First-principles data

At the PBE0 level, Ba2SnTiO6 (Fm-3m) (-2% biaxial strain in the (001) plane) shows a theoretical lowest direct band-gap energy E_dir of 5.232 eV.
According to HSE06@PBE, Cd3H4O5 (P-3m1) has a theoretical lowest direct band-gap energy E_dir of 2.268 eV.
According to DFT (PBE), Sc2In3AlN6 (Cm) (-1.2% biaxial strain in the (001) plane) has a theoretical lowest direct band-gap energy E_dir of 1.387 eV.
At the DFT (r2SCAN) level, Ga2AlBN4 (Pm) (on the lattice of In2AlBN4) shows a theoretical lowest direct band-gap energy E_dir of 1.886 eV.
According to DFT (PBEsol), RbHSO4 (P21/c) has a theoretical lowest direct band-gap energy E_dir of 5.613 eV.
At the hybrid DFT (HSE06) level, ZrPtSe4 (P21/m) shows a theoretical lowest direct band-gap energy E_dir of 1.015 eV.
At the HSE06@PBE level, PbS2O5 (P21/c) shows a theoretical lowest direct band-gap energy E_dir of 5.095 eV.
According to DFT (PBEsol), rutile TiO2 (+2% uniaxial strain along [001]) has a theoretical lowest direct band-gap energy E_dir of 1.788 eV. Experiment gives unstrained TiO2 (rutile, P42/mnm) a smallest direct gap of 3.2 eV.
At the HSEsol level, zinc-blende GaN (F-43m) (at 1.5 GPa) shows a theoretical lowest direct band-gap energy E_dir of 2.661 eV. When GaN (zincblende, F-43m) at ambient pressure is measured, the band gap is 3.3 eV (0 K).
At the HSE06@PBE level, Al4SbAs3 (P-43m) shows a theoretical lowest direct band-gap energy E_dir of 1.340 eV.
At the GFN1-xTB (tight binding) level, Ge5Si9 (R3m) (+1.5% uniaxial strain along [0001]) shows a theoretical lowest direct band-gap energy E_dir of 0.686 eV.
According to HSEsol, Li4GeSiS6 (Cm) has a theoretical lowest direct band-gap energy E_dir of 3.558 eV.